Simulation summary

Crystal; Symmetry; Theory; Remark; Result
Cu2InGaO4; Pnnm; TM; doubtful; hole effective mass (harmonic mean over directions) 2.975 m_e
CuMgZnAlS4; I-4; r2SCAN; -; "hole effective mass (harmonic mean over directions) 1.130 m_e; ω_max(Γ) of the simulation cell 428.1 cm-1; formation energy referenced to the I-42m phases of CuZn2AlS4 and CuMg2AlS4 1.487 meV atom⁻¹"
FeScF6; R-3; r²SCAN+rVV10; -; "hole effective mass (harmonic mean over directions) 2.310 m_e; largest on-site spin moment 4.195 μ_B"
Ba2TlInBr5Cl; P1, #1; MGGAC; doubtful; hole effective mass (harmonic mean over directions) 2.311 m_e
ordered Cs0.5Na0.5NbO3; Pm, #6; r2SCAN; doubtful; hole effective mass (harmonic mean over directions) 1.614 m_e
CsLi2N; P1, #1; LDA; doubtful; hole effective mass (harmonic mean over directions) 1.207 m_e
NaScBi2O6; R3, #146; r2SCAN; -; hole effective mass (harmonic mean over directions) 1.679 m_e
BaSr2Al4O9; R-3m, #166; PBEsol; doubtful; hole effective mass (harmonic mean over directions) 1.264 m_e
BiTeF; P6_3mc, #186; PBEsol; -; "hole effective mass (harmonic mean over directions) 0.451 m_e; shear modulus (VRH average) 9.44 GPa; E_VRH 25.49 GPa; C11 72.37 GPa; C12 25.92 GPa"
ordered Sc0.6In0.2Al0.2N; I4mm, #107; r2SCAN; -; hole effective mass (harmonic mean over directions) 0.379 m_e
Cs2SCl6; Fm-3m, #225; AK13; -; hole effective mass (harmonic mean over directions) 4.441 m_e
Ca6GeO8; Fm-3m, #225; PBEsol; doubtful; hole effective mass (harmonic mean over directions) 1.389 m_e
RaTe3; P-421m; r2SCAN; doubtful; hole effective mass (harmonic mean over directions) 0.980 m_e
Hg3CdS2Se2; Cmm2; TASK; -; hole effective mass (harmonic mean over directions) 0.139 m_e
RaSrPd2O6; P3m1, #156; LDA; -; hole effective mass (harmonic mean over directions) 2.859 m_e
Ca2MoO5; C2; LDA+U; doubtful; hole effective mass (harmonic mean over directions) 2.297 m_e
lithium aluminum disulfide (LiAlS2); R-3m, #166; r2SCAN; -; hole effective mass (harmonic mean over directions) 0.688 m_e
InHgF3; Pm-3m, #221; vdW-DF-cx; doubtful; hole effective mass (harmonic mean over directions) 0.831 m_e
strontium fluorotitanate (SrTiF6); R-3, #148; AM05; doubtful; hole effective mass (harmonic mean over directions) 6.460 m_e
ordered Ba0.5Sr2.5NiO4; C2, #5; r2SCAN; doubtful; hole effective mass (harmonic mean over directions) 6.541 m_e
Mg3Se2Te; Imm2, #44; PBEsol; -; "hole effective mass (harmonic mean over directions) 0.723 m_e; shear modulus (VRH average) 13.79 GPa; E_VRH 37.39 GPa; isotropic Poisson ratio (VRH) 0.356; aggregate compressional wave velocity VP 4.198 km s⁻¹"
Hf2ThO3I6; Cm, #8; LDA; -; "hole effective mass (harmonic mean over directions) 0.359 m_e; formation energy referenced to the R3m phases of ThOI2 and HfOI2 19.43 meV atom⁻¹"
PbCd3S4; I-42m, #121; MS1; -; hole effective mass (harmonic mean over directions) 1.099 m_e
Ba2SeH2; P-3m1, #164; r²SCAN+D4; -; hole effective mass (harmonic mean over directions) 0.710 m_e